Computed values

Task: estimate the r²SCAN result for an isolated sheet of tetragonal bismuth oxybromide (1 layer thick).
Answer: electron affinity (EA) 4.70 eV

Q: What does GFN1-xTB (tight binding) give for ordered Sn0.25Si0.625Ge0.125 (P3m1)?
A: The bulk modulus K is 67 GPa.

Q: What does GGA-PBEsol give for MgSn3O4 (P21/m)?
A: The hole conductivity effective mass (directional harmonic mean) is 6.223 m0.

Q: What does GGA-PBE give for neutral V_{W} in scheelite-type strontium tungstate (supercell size: 24 atoms, reference: pure elements) (remark: doubtful)?
A: The E_form is 17.44 eV.

Task: estimate the HSE06@PBE result for LiGaSSe (Pmn21).
Answer: computed band gap 1.67 eV

Q: What does GGA-PBE give for ordered In0.5Ga0.5Bi (P3m1) (remark: doubtful: it includes the strain energy of another functional's geometry)?
A: The formation energy per atom is 0.05 eV atom⁻¹.

Q: What does PET-OMat-S (machine-learned potential) give for CuAl2-type Ta2Ni(101) surface (I4/mcm) (5.8 Å thick film)?
A: The specific surface energy is 2.66 J m-2.

Q: What does SCAN give for the (11-20) surface of GaAl4P5 (R3m) (5.8 Å film)?
A: The computed band gap is 0.67 eV.

Task: estimate the GGA-PBE result for Cs2Ca2BrCl5 (I4/mmm).
Answer: hole conductivity effective mass (directional harmonic mean) 1.499 m0, isotropic shear modulus μ (Hill approximation) 12.96 GPa, E_Hill 32.80 GPa, maximum phonon frequency at Γ (simulation cell) 248.8 cm^-1, Poisson's ratio from the Hill-averaged bulk and shear moduli 0.266 and isotropic aggregate VP 3.690 km/s

Q: What does GGA-PBEsol give for a sheet of ZrTi3Se8?
A: The mean nearest-neighbour distance is 2.554 angstrom, the thickness t measured between outermost atomic centres is 3.135 angstrom, the lattice parameter a is 7.088 angstrom, the average distance from Ti to its 6 nearest neighbors is 2.546 angstrom and the average distance from Zr to its 6 nearest neighbors is 2.640 angstrom.

Q: What does GGA-PBEsol give for the (11-20) surface of RhCo (R-3m) (6.5 Å film)?
A: The mean nearest-neighbour distance is 2.459 angstrom, the slab thickness between the outermost nuclei is 5.091 angstrom and the minimum distance between any two atoms is 2.369 angstrom.

Q: What does DFT-LDA give for ordered Cs0.5K0.5Cl (C2/m)?
A: The orientationally averaged electronic relative permittivity εr,∞ is 2.985 and the directionally averaged long-wavelength refractive index is 1.728.

Task: estimate the r²SCAN+rVV10 result for ZrCl4 (P2/c).
Answer: computed band gap 3.96 eV

Q: What does GGA-PBEsol give for Sb_{Si} in YScSi2O7 (C2) (1 in every 6 substituted)?
A: The total spin magnetic moment of the cell is 1 μ_B and the maximum local spin moment is 0.213 μ_B.

Task: estimate the RPBE result for HfTiSn2O8 (Imm2).
Answer: computed band gap 1.59 eV

Task: estimate the GGA-PBEsol result for Ag2Cu3Se4 (P-43m).
Answer: electronic density of states near the Fermi level (within about 0.4 eV) 0.629 states/eV per atom

Task: estimate the PET-MAD-S 1.6 (machine-learned potential) result for the (010) surface of Sc3Al2N5 (Immm) (6.6 Å film).
Answer: specific surface energy 1.31 J m-2

Q: What does GGA-PBEsol give for InAl2P3 (I-4m2)?
A: The computed band gap is 1.45 eV.

Task: estimate the vdW-DF2 result for NiCdSn2(10-10) surface (P-3m1) (3.7 Å thick film).
Answer: work function 4.26 eV

Q: What does GGA-PBEsol give for the (11-20) surface of Ga3AlAs4 (P3m1) (6.1 Å film) (remark: doubtful: it includes the strain energy of another functional's geometry)?
A: The specific surface energy is 0.70 J m-2.

Q: What does DFT-LDA give for TiCoCuAl(110) surface (Pmm2) (8.7 Å thick film)?
A: The work function is 4.64 eV.

Q: What does r²SCAN give for zinc-blende aluminum phosphide(110) surface (F-43m) (7.8 Å thick film)?
A: The ionization energy is 6.03 eV.

Task: estimate the RPBE result for neutral V_{Sn} in rutile tin dioxide (P42/mnm) (24-atom supercell).
Answer: total spin magnetic moment of the cell 4 μ_B and maximum local spin moment 0.651 μ_B

Q: What does GGA-PBEsol give for NiZnGa2(10-10) surface (P-3m1) (10.0 Å thick film)?
A: The specific surface energy is 1.04 J m-2.